{"compound": "YScSi2O7", "space_group": "C2, monoclinic", "system": "+1.2% biaxial strain in the (001) plane", "method": "r²SCAN", "a-axis length [Å]": 6.797, "b lattice parameter [Å]": 8.783, "lattice parameter c [Å]": 4.631, "ρ [g/cm^3]": 3.710, "mean nearest-neighbour distance [Å]": 1.728, "d_min(Sc–first shell) [Å]": 2.124}
{"compound": "α-SnO", "space_group": "P4/nmm", "system": "-2.25% biaxial strain in the (001) plane", "method": "PBE+D3(BJ)", "lowest q = 0 optical phonon frequency ν_opt (minus sign if imaginary) [cm^-1]": 115.0}
{"compound": "NbTaC2", "space_group": "P4/mmm, tetragonal", "method": "PBE", "formation energy from the elements [eV/atom]": -0.65}
{"compound": "delafossite InAgO2", "space_group": "R-3m", "method": "PBEsol", "remark": "doubtful: the gap is so narrow that the bands may be inverted", "CBM effective mass [m0]": 0.30}
{"compound": "Ta2V2CN3", "space_group": "P3m1, trigonal", "method": "PBE", "V/N [Å^3/atom]": 9.8}
{"compound": "CSi5", "space_group": "Imm2, orthorhombic", "method": "PBE", "near-Fermi-level density of states (DOS, window half-width ≈ 0.2 eV) [states/eV per atom]": 0.060}
{"compound": "Cd2ZnS2Se", "space_group": "P3m1, trigonal", "method": "GW (G0W0@PBE)", "calculated VBM–CBM gap [eV]": 1.73}
{"compound": "Sc3AlN4", "space_group": "C2/m", "system": "+6.75% shear strain between [100] and [010]", "method": "LDA", "remark": "doubtful: the gap is so narrow that the bands may be crossed or inverted", "calculated VBM–CBM gap [eV]": 0.14}
{"compound": "GdOsB2", "space_group": "Pnma, orthorhombic", "method": "PBE+U", "a-axis length [Å]": 5.956, "b lattice parameter [Å]": 5.357, "lattice parameter c [Å]": 6.428}
{"compound": "PbBi2Te4", "system": "2D sheet", "method": "PW91", "VBM depth below vacuum [eV]": 5.49}
{"compound": "W2Mn3As4", "space_group": "P63/mmc", "method": "PBE", "total magnetic moment per atom [μB per atom]": 1.05}
{"compound": "CdMnSSe", "space_group": "Cm", "system": "-0.5% biaxial strain in the (001) plane", "method": "PBEsol", "V/N [Å^3/atom]": 24.4}
{"compound": "Sr6CN2Se", "space_group": "P4/mmm, tetragonal", "method": "SevenNet-0 (machine-learned potential)", "remark": "without LO-TO splitting", "highest optical phonon frequency at Γ [cm^-1]": 418}
{"compound": "Cd2PI", "space_group": "R3m, rhombohedral", "system": "-1.5% biaxial strain in the (0001) plane", "method": "PBE+D3(BJ)", "remark": "without LO-TO splitting", "highest optical phonon frequency at Γ [cm^-1]": 308}
{"compound": "Ti4S7Se", "space_group": "R3m, rhombohedral", "method": "PET-OMAD-S (machine-learned potential)", "elastic constant C44 [GPa]": 28.22}
{"compound": "NbSiC2", "space_group": "R3m, rhombohedral", "method": "LDA", "remark": "doubtful: it includes the strain energy of another functional's geometry", "formation energy from the elements [eV/atom]": 0.13}
{"compound": "brucite-type H2CdO2", "system": "-0.8% biaxial strain in the (0001) plane", "method": "PBE+D3(BJ)", "a-axis length [Å]": 3.525, "lattice parameter c [Å]": 4.614, "ρ [g/cm^3]": 4.898, "mean nearest-neighbour distance [Å]": 1.245, "d_min(O–first shell) [Å]": 0.975, "longest O–neighbour distance in the first coordination sphere [Å]": 0.975, "experimental value": "unstrained H2CdO2 (CdI2 type, P-3m1): a = 3.48, c = 4.67 Å; unstrained H2CdO2 (P-3m1): density 4.79 g/cm³ (given as specific gravity)"}
{"compound": "Cd3ZnTe4", "space_group": "Cm", "system": "-3% biaxial strain in the (001) plane", "method": "r²SCAN", "direction-averaged hole mass mh (harmonic mean) [m0]": 0.269, "mean in-plane stress (negative in compression) [GPa]": -1.903}
{"compound": "Nb4C3N", "space_group": "Pm-3m, cubic", "method": "SevenNet-0 (machine-learned potential)", "V/N [Å^3/atom]": 11.3}
{"compound": "Sc2InN3", "space_group": "P-3m1, trigonal", "method": "r²SCAN", "static relative permittivity": 41.9}
{"compound": "Al3PAs2", "space_group": "C2221", "method": "PBE+D4", "remark": "doubtful: it includes the strain energy of another functional's geometry", "formation energy from the elements [eV/atom]": -0.49}
{"compound": "NaPF4", "space_group": "R-3m, rhombohedral", "method": "LDA", "remark": "doubtful", "CBM effective mass [m0]": 2.24}
{"compound": "γ-MoC", "space_group": "P-6m2", "system": "at 9 GPa", "method": "PET-OMat-S (machine-learned potential)", "V/N [Å^3/atom]": 10.1}
{"compound": "NaCl-type HfC", "system": "-1% biaxial strain in the (001) plane", "method": "PET-OMAD-S (machine-learned potential)", "ΔE vs. the undeformed cell [meV atom⁻¹]": 4.474, "mean in-plane stress (negative in compression) [GPa]": -5.985}